DFT results

Q: What does ωB97M-V//ωB97X-D3(BJ) give for the gas-phase dissociation TiCl3(NMe2)⁺ → TiCl3 + NMe2⁺ (remark: not checked against measurements; a ground state's spin is unsure; the ion is taken intact, though it has a lower isomer)?
A: The dissociation energy (T = 0 K) is 2.98 eV.

Q: What does ωB97M-V//ωB97X-D3(BJ) give for Br⁻ formation from gas-phase SrBr⁻ by Sr atom loss (remark: not checked against measurements)?
A: The dissociation energy (T = 0 K) is 1.47 eV.

Q: What does RPBE//rev-vdW-DF2 give for the I-transfer step from adsorbed MoOI3 to the Mo(110) surface, MoOI3* → MoOI2* + I* (remark: this method puts whole depositions too far uphill)?
A: The energy of reaction with all species adsorbed separately is -0.32 eV.

Task: estimate the G₀W₀@r2SCAN + r2SCAN relaxation energies result for Ta on Al's site in CuAu-ordered GaAlAs2 [P-4m2] (an ordered alloy) (remark: spin-orbit coupling matters here, and is left out; less sure for a partly filled d or f shell; not converged with the cell's size; not checked against measurements).
Answer: (+2/+1) defect level above the top of the valence band 0.49 eV

Q: What does RPBE//rev-vdW-DF2 give for the reaction Sc(CH3NCH2)(N(CH3)2)2* → Sc(N(CH3)2)2* + CH3NCH2* on Al/Sc-terminated Al3Sc(111) (remark: this method puts whole depositions too far uphill)?
A: The energy of reaction with all species adsorbed separately is -0.18 eV.

Task: estimate the r2SCAN+rVV10 on rescaled rev-vdW-DF2 geometries result for Ag substituting for one Si atom in the outermost atomic layer of Si-terminated NiSi2(111) (remark: the same calculation in rev-vdW-DF2 missed its lab check on pure metals).
Answer: substitution energy E_sub (Ag on the Si site, elemental solid reference states) 0.77 eV and segregation energy ΔE_seg referenced to a like site 4.6 Å beneath the surface (negative values favour this site) 0.07 eV

Q: What does DFT-r2SCAN give for Si-site Fe impurity at the Frank partial bounding an extrinsic stacking fault in Si (elemental silicon) [Fd-3m, no. 227] (Burgers vector 1/3⟨111⟩, line along ⟨110⟩, fault plane (111), core structure: 5/7 ring, with every atom fourfold, one defect per 15.4 Å of line)?
A: The nearest-neighbour distance of Fe in the bulk, charge state -1 is 2.37 Å, the net charge on the iron atom from Löwdin population analysis, for the bulk defect with total charge -1 is 0.96 e and the local magnetic moment of Fe in the bulk host, charge state -1 (Hirshfeld partitioning) is 3.45 μ_B.

Task: estimate the r2SCAN+rVV10 result for Pca2₁ HfO2 with 3.12% Ca on cation sites, compensated by vacancies on 1.56% of O sites ((001) film at -2% biaxial strain, one quasi-random Hf31CaO63 cell, uniform polarization reversal with the polar and spacer layers swapping roles).
Answer: mean anion travel with respect to the cation sublattice 0.568 Å and effective charge per anion over the polarization reversal path -2.02 e

Task: estimate the HSE06+D3(BJ)//r2SCAN+rVV10 result for a 2-atom Rh cluster on chlorinated monoclinic HfO2(-111), with 2.3 terminal Cl and 6.9 bridging Cl per nm² (lowest form found, including any reaction with the surface) (remark: the same calculation in r2SCAN+rVV10 missed its lab check; an atom lies within the surface; it reacts with the surface, and a lower structure may well be missing).
Answer: average binding energy per atom of the supported cluster, free-atom reference (positive = bound) 3.37 eV

Task: estimate the HSE06 on r2SCAN+rVV10 geometries result for Be-doped rutile TiO2 with 1 Be replacing Ti and 2 interstitial H per 16 formula units (lowest arrangement found, stress-free, space group P1) (remark: not checked against measurements; the rutile cell is partly reconstructed; the rutile cell can't hold a distortion that may lower it).
Answer: computed VBM–CBM gap 3.6 eV

Q: What does optB88-vdW//rev-vdW-DF2 give for Ta3P [P4_2/nbc, no. 133] (remark: not checked against measurements)?
A: The harmonic formation enthalpy at 298 K relative to solid Ta and black P is -0.558 eV atom⁻¹.

Q: What does HSE06 on r2SCAN geometries give for an In atom (neighbours O at 2.01, 2.05, 2.10, 2.15, 2.40 and 2.63 Å; nearest metal Ga at 2.94 Å; 3.39 Å from the defect) at interstitial H (charge +1; as a hydroxyl; nearest metals Zn at 2.4 Å, Ga at 2.5 Å, In at 2.6 Å, In at 2.9 Å and Ga at 3.0 Å) in amorphous In-Ga-Zn oxide (In:Ga:Zn = 3:2:1) (remark: such values missed their lab check, which had only other elements; a learned potential made the glass)?
A: The indium-115 quadrupolar coupling C_Q is -311 MHz and the ηQ is 0.34.

Task: estimate the optB88-vdW//r2SCAN+rVV10 result for the reaction HfCp(NMe2)3 → C11H22HfN3* + H* (by C-H scission; HfCp(NMe2)3 = (cyclopentadienyl)tris(dimethylamido)hafnium) at a full inhibitor layer of iodoethane (bound by EtI → C2H5* + I*; 2.7 per nm²), less one molecule per cell, on clean copper (111) surface (1.48 nm² cell) (remark: not checked against measurements).
Answer: transition-state energy referenced to the reactants at infinite separation -0.49 eV, reaction barrier from the adsorbed state 0.75 eV and transition-state energy difference between the inhibited and uninhibited surfaces (inhibited − uninhibited, each at its best site) 0.04 eV

Task: estimate the r2SCAN+rVV10 result for a Mo atom (bonded to 6 F, and to O of the surface) of intact adsorbed MoF6 on bare, unpassivated (0001) surface of the α polymorph of Al2O3 (coverage 0.73 per nm²) (remark: partly dissociated, with a bond stretched by over 18%; at best metastable, as a reacted form is lower; a bond of the surface opens).
Answer: shortest Mo–F bond length 1.82 Å, max. Mo-F bond distance 2.28 Å, Mo–O bond length to the surface 1.84 Å and height h above the top non-H atom of the adsorbate-free slab 2.5 Å

Task: estimate the LAK on r2SCAN geometries result for a Ga atom (bonded to 4 O; 3.93 Å from the defect) at interstitial H (charge -1; as a hydroxyl; nearest metals Ga at 2.4 Å, Zn at 2.7 Å, In at 2.7 Å, Ga at 2.9 Å and Ga at 3.0 Å) in glassy InGaZnO4 (remark: such values missed their lab check; a learned potential made the glass; metals trap two of the electrons, and in HSE06 such forms are almost never as stable as charge +1; includes a lasting rearrangement of the glass).
Answer: ⁷¹Ga NMR quadrupolar coupling parameter C_Q 16.0 MHz

Q: What does DFT-PBEsol give for 4-atom Cu cluster on α-cristobalite SiO2(101) with 4.9 Cl per 100 Å² (unreacted with the surface) (remark: the same calculation in r2SCAN+rVV10 missed its lab check; rests on an intact structure that is metastable against reacting with the surface; the flat form isn't level)?
A: The energy of the heaped or upright form less the flat-lying form is 0.23 eV.

Task: estimate the r2SCAN-D4//ωB97X-D3(BJ) result for the gas-phase dissociative electron attachment e⁻ + SiHMe(OEt) → SiMe(OEt) + H⁻ (remark: not checked against measurements).
Answer: thermodynamic threshold (T = 0 K) 1.81 eV

Task: estimate the r2SCAN+rVV10 result for the 180° domain boundary on (11-20) in wurtzite InN (the armchair inversion boundary) (remark: not checked against measurements; one structure has almost no gap; small changes of the gap are unreliable).
Answer: computed VBM–CBM gap (of a single domain, on the supercell's k-mesh) 0.1 eV, computed VBM–CBM gap (with the walls, on the supercell's k-mesh) 0.1 eV, ΔE_VBM relative to a single domain 0.00 eV and conduction band edge energy referenced to the single-domain conduction band edge 0.03 eV

Task: estimate the DD-PBE0 on r2SCAN geometries result for one Cu interstitial in porous carbon-doped oxide (SiCOH) with a methyl-to-Si ratio of 2/3 (charge +1, mean over cells) (remark: not checked against measurements; the glass is a bond-switching model).
Answer: overall barrier to travel 10 Å from the most stable position 0.78 eV

Q: What does DFT-PBEsol give for a single Cu adatom on one layer of pseudomorphic Ti on Ta(110) (remark: not checked against measurements; the added element's arrangement is assumed)?
A: The ΔE_hop, easy direction is 0.213 eV.

Task: estimate the ωB97M-V//r2SCAN+rVV10 result for the etch reaction LaCl3(s) + 3 CH4(g) → La(CH3)3(g) + 3 HCl(g) of bulk LaCl3 [P63/m] (remark: only r2SCAN+rVV10 has a lab check's verdict).
Answer: overall reaction energy, normalized per atom removed 12.16 eV

Task: estimate the HSE06 on r2SCAN+rVV10 geometries result for zinc blende AlN (stress-free) (remark: not checked against measurements).
Answer: ΔEv relative to wurtzite (anion alignment) -0.19 eV and E_CBM − E_CBM(wurtzite), aligned at the anions -1.27 eV

Task: estimate the HSE06 on r2SCAN geometries result for an In atom (bonded to 5 O and 1 H; to 5 O without the defect; 1.78 Å from the defect) at an O vacancy holding one H (charge -1; as H on metal; the missing O was bonded to 1 In, 1 Ga and 2 Zn; nearest metals In at 1.8 Å, Zn at 2.0 Å, Zn at 2.3 Å, Ga at 2.7 Å and Ga at 3.5 Å) in amorphous phase of In-Ga-Zn-O with 2:1:1 cation stoichiometry (remark: such values missed their lab check, which had only other elements; a learned potential made the glass; it may ionize in a larger cell; metals trap two of the electrons, and in HSE06 such forms are almost never as stable as charge +1).
Answer: indium-115 quadrupolar coupling C_Q -317 MHz

Task: estimate the r2SCAN+rVV10 on r2SCAN geometries result for an extra Cu atom in amorphous Si3N4 (Fermi level at mid-gap) (remark: not checked against measurements; a learned potential made the glass; the guest binds to a flaw of the glass in some cells).
Answer: energetically favored charge state 1 e